Compound	Space group	Functional	Remark	Magnetization M [μB per atom]
LuCsSe₂	No. 194	DFT (PBE)	-	0.00
Eu₃CaN₂	No. 160	r2SCAN meta-GGA	the magnetic order is undecided	0.00
GaMg₂BiS₅	No. 156	r2SCAN meta-GGA	-	0.00
MgLiSi₃N₅	No. 4	DFT (PBE)	-	0.00
GdBi2O4Cl	P4/mmm	r²SCAN+rVV10	-	0.00
CoSm₂BaO₅	No. 71	DFT (PBE)	4f moments left out	0.00
bcc tantalum metal	-	DFT (PBE)	-	0.00
Pd₄Tb₃Ge₄	No. 71	DFT (PBE)	4f moments left out	0.00
MoCoLa₂O₆	No. 14	r²SCAN+U	-	0.00
CoB₂O₃F₂	No. 8	r²SCAN+U+rVV10	-	0.00
α-cristobalite SiO2	P41212	r²SCAN0	-	0.00
Pu₂PTe	No. 166	DFT (PBE)	-	2.73
PtNa₂S₂	No. 36	DFT (PBE)	-	0.00
GaPdY	No. 62	DFT (PBE)	-	0.00
KAuBr2	Pnma	r²SCAN+rVV10	-	0.00
Ga₂Cu₂Pt₉Mn₆	No. 99	r2SCAN meta-GGA	-	0.00